First-principles data

| formula | symmetry | case | functional | remark | result |
|---|---|---|---|---|---|
| Sr6S5Se | C2/m, No. 12 | - | r2SCAN | - | average distance between S and its 6 nearest neighbours 3.032 angstrom |
| Zr3Ru | Immm, No. 71 | - | r2SCAN | - | volume 20 A^3/atom |
| Cd5S4Te | R3m | - | PBEsol | without LO-TO splitting | highest-frequency Γ mode without LO–TO splitting 291 cm^-1 |
| MgZnPb2Br8 | C2/m, No. 12 | - | r2SCAN | doubtful: it includes the strain energy of another functional's geometry | enthalpy of formation -1.3 eV atom⁻¹ |
| ZrNiP | P-6m2 | - | PET-OMat-S (machine-learned potential) | - | elastic constant C44 111.6 GPa; VRH Poisson's ratio 0.267; longitudinal sound velocity vl (polycrystalline) 6.733 km s⁻¹; polycrystalline transverse sound velocity 3.795 km s⁻¹; θD^el 511.8 K |
| GeSi2 | Imma, No. 74 | under uniaxial strain of +1% in the [010] direction | r2SCAN | - | distance from germanium to the furthest atom in its first coordination sphere 2.434 angstrom; strain averaged over the two transverse directions -0.192 % |
| CdCo2O3 | P3m1, No. 156 | - | PBEsol | not the ground state | DOS within ~0.2 eV of EF 0.744 states/eV per atom; electron spin polarization in an energy window around EF -73.00 %; modulus of rigidity (Hill average) 14.53 GPa; E_VRH 42.01 GPa; elastic constant C11 157.9 GPa; elastic constant C12 123.9 GPa |
| VWP2 | Pmc21 | - | optB88-vdW | - | DOS within ~0.2 eV of EF 0.596 states/eV per atom |
| MgPb3Ga4O10 | P1 | - | PBEsol | without LO-TO splitting | highest-frequency Γ mode without LO–TO splitting 694 cm^-1 |
| CsK3Cl4 | Cmmm | +1.5% biaxial strain in the (010) plane | M11 | - | calculated lowest direct band-gap energy E_dir 10.50 eV |
| Sr4Ag2N | I4/mmm, No. 139 | - | r2SCAN | - | DOS within ~0.2 eV of EF 0.474 states/eV per atom |
| Mg2PtCu | P4/mmm, No. 123 | - | PBEsol | - | enthalpy of formation -0.4 eV atom⁻¹ |
| RbK2P | Fm-3m | - | r2SCAN | without LO-TO splitting | highest-frequency Γ mode without LO–TO splitting 138 cm^-1 |
| RuSbAs | Pmn2_1, No. 31 | in the NiSbAs lattice | HSE06 | - | calculated bandgap 0.0 eV |
| Cs2RbK3TeS2Se3 | P1, No. 1 | - | PET-MAD-S 1.6 (machine-learned potential) | - | bulk modulus B 15 GPa |
| V2CGe | P6_3/mmc, No. 194 | external pressure of 3 GPa | WC | - | DOS within ~0.2 eV of EF 0.663 states/eV per atom |